Calculated properties

scalar-relativistic MP2 gives a neutral Rh atom interacting with a neutral Xe atom in vacuum (lowest-energy state found, classical scattering from the repulsive branch, as a function of c.m. collision energy) (remark: not checked against measurements) a momentum-transfer cross section (at 100 eV) of 5.38 Å², a momentum-transfer cross section (at 300 eV) of 3.54 Å², a momentum-transfer cross section (at 1000 eV) of 2.00 Å² and a momentum-transfer cross section (at 3000 eV) of 1.09 Å².

scalar-relativistic MP2 predicts that a neutral Te atom interacting with a neutral Os atom in vacuum (lowest-energy state found, classical scattering from the repulsive branch, as a function of c.m. collision energy) (remark: not checked against measurements) has a momentum-transfer cross section (at 100 eV) of 5.64 Å² and a momentum-transfer cross section (at 300 eV) of 3.75 Å².

scalar-relativistic r2SCAN predicts that a neutral Nb atom interacting with a neutral Rh atom in vacuum (lowest-energy state found, classical scattering from the repulsive branch, as a function of c.m. collision energy) (remark: not checked against measurements) has a momentum-transfer cross section (at 100 eV) of 4.43 Å², a momentum-transfer cross section (at 300 eV) of 2.99 Å², a momentum-transfer cross section (at 1000 eV) of 1.76 Å² and a momentum-transfer cross section (at 3000 eV) of 0.942 Å².

scalar-relativistic r2SCAN predicts that a neutral Si atom interacting with a neutral Zn atom in vacuum (lowest-energy state found, classical scattering from the repulsive branch, as a function of c.m. collision energy) (remark: not checked against measurements) has a momentum-transfer cross section (at 100 eV) of 2.98 Å², a momentum-transfer cross section (at 300 eV) of 1.78 Å², a momentum-transfer cross section (at 1000 eV) of 0.899 Å² and a momentum-transfer cross section (at 3000 eV) of 0.417 Å².

scalar-relativistic LDA predicts that a neutral Ag atom interacting with a neutral Os atom in vacuum (lowest-energy state found, classical scattering from the repulsive branch, as a function of c.m. collision energy) (remark: not checked against measurements) has a momentum-transfer cross section (at 100 eV) of 5.13 Å², a momentum-transfer cross section (at 300 eV) of 3.40 Å², a momentum-transfer cross section (at 1000 eV) of 2.02 Å² and a momentum-transfer cross section (at 3000 eV) of 1.15 Å².

scalar-relativistic MP2 predicts that an isolated pair of neutral Au and Tl atoms (lowest electronic state found, classical scattering by the repulsive part of the potential, by centre-of-mass energy) (remark: not checked against measurements) has a momentum-transfer cross section (at 100 eV) of 6.19 Å² and a momentum-transfer cross section (at 300 eV) of 4.12 Å².

scalar-relativistic LDA predicts that a neutral Ti atom interacting with a neutral La atom in vacuum (lowest-energy state found, classical scattering from the repulsive branch, as a function of c.m. collision energy) (remark: not checked against measurements) has a momentum-transfer cross section (at 100 eV) of 4.38 Å², a momentum-transfer cross section (at 300 eV) of 2.75 Å², a momentum-transfer cross section (at 1000 eV) of 1.45 Å² and a momentum-transfer cross section (at 3000 eV) of 0.760 Å².

scalar-relativistic Hartree-Fock gives a neutral Al atom interacting with a neutral Au atom in vacuum (lowest-energy state found, classical scattering from the repulsive branch, as a function of c.m. collision energy) (remark: not checked against measurements) a momentum-transfer cross section (at 100 eV) of 4.01 Å², a momentum-transfer cross section (at 300 eV) of 2.48 Å², a momentum-transfer cross section (at 1000 eV) of 1.28 Å² and a momentum-transfer cross section (at 3000 eV) of 0.645 Å².

scalar-relativistic LDA predicts that a neutral Rh atom interacting with a neutral Ag atom in vacuum (lowest-energy state found, classical scattering from the repulsive branch, as a function of c.m. collision energy) (remark: not checked against measurements) has a momentum-transfer cross section (at 100 eV) of 4.90 Å², a momentum-transfer cross section (at 300 eV) of 3.17 Å², a momentum-transfer cross section (at 1000 eV) of 1.83 Å² and a momentum-transfer cross section (at 3000 eV) of 1.01 Å².

scalar-relativistic r2SCAN predicts that a neutral Ne atom interacting with a neutral Tl atom in vacuum (lowest-energy state found, classical scattering from the repulsive branch, as a function of c.m. collision energy) (remark: not checked against measurements) has a momentum-transfer cross section (at 100 eV) of 3.76 Å², a momentum-transfer cross section (at 300 eV) of 2.25 Å², a momentum-transfer cross section (at 1000 eV) of 1.15 Å² and a momentum-transfer cross section (at 3000 eV) of 0.565 Å².

scalar-relativistic CCSD(T) predicts that a neutral S atom interacting with a neutral Ga atom in vacuum (lowest-energy state found, classical scattering from the repulsive branch, as a function of c.m. collision energy) (remark: not checked against measurements) has a momentum-transfer cross section (at 100 eV) of 3.21 Å², a momentum-transfer cross section (at 300 eV) of 1.88 Å², a momentum-transfer cross section (at 1000 eV) of 0.981 Å² and a momentum-transfer cross section (at 3000 eV) of 0.464 Å².

scalar-relativistic PBE0 predicts that an isolated pair of neutral Co and Pb atoms (lowest electronic state found, classical scattering by the repulsive part of the potential, by centre-of-mass energy) (remark: not checked against measurements) has a momentum-transfer cross section (at 100 eV) of 4.75 Å², a momentum-transfer cross section (at 300 eV) of 3.01 Å², a momentum-transfer cross section (at 1000 eV) of 1.68 Å² and a momentum-transfer cross section (at 3000 eV) of 0.930 Å².